Calculations on thermal ALD of TiSi2 on Si-terminated C54 TiSi2(111) using Ti(N(CH3)2)4 followed by Si2H6 (doses: 10 Pa for 2 s then 100 Pa for 10 s, with 5 s purges) with a mean-field microkinetic model on rev-vdW-DF2 (worse than guessing on published processes) (remark: this model missed its lab check; growth from the precursor alone may be false; the model has no sink for the precursor's carbon, so any that stays limits growth; saturation is unsure, as dense layers rebuild the surface; no growth of TiSi2, with solid SiC favoured; that may be false, as this functional puts deposition too far uphill; the precursor alone deposits more if its residues can form a compound; not yet steady) yield a net GPC (Si, 400 °C) of 0.0095 atoms/nm² and a net GPC (Ti, 400 °C) of 0.00 atoms/nm².
With a mean-field microkinetic model on optB88-vdW//rev-vdW-DF2 (worse than guessing on published processes), we obtain for thermal ALD of WSi2 on Si-terminated tetragonal WSi2(112) using WO2Cl2 and then Si2H6 (doses: 10 Pa for 2 s then 100 Pa for 10 s, with 5 s purges) (remark: this model missed its lab check; some by-products' volatility is assumed; saturation is unsure, as dense layers rebuild the surface; no growth of WSi2, with solid SiO2 favoured; that may be false, as this functional puts deposition too far uphill) a net GPC (Si, 300 °C) of 0.00 atoms/nm², a net GPC (W, 300 °C) of 0.00 atoms/nm², a net GPC (Si, 400 °C) of 0.00 atoms/nm² and a net GPC (W, 400 °C) of 0.00 atoms/nm².
Calculations on thermal-mode ALD of TaSi2, step 1 TaI5, step 2 SiH4, on the Si-terminated TaSi2(10-12) growth surface (doses: 10 Pa for 2 s then 100 Pa for 10 s, with 5 s purges) with a mean-field microkinetic model on r²SCAN+rVV10//rev-vdW-DF2 (worse than guessing on published processes) (remark: this model missed its lab check; growth from the precursor alone may be false; saturation is unsure, as dense layers rebuild the surface; no growth of TaSi2; that may be false, as this functional puts deposition too far uphill; the outcome rests on a by-product's vapour pressure, which is very unsure) yield a net GPC (Si, 200 °C) of 0.00 atoms/nm² and a net GPC (Ta, 200 °C) of 0.00 atoms/nm².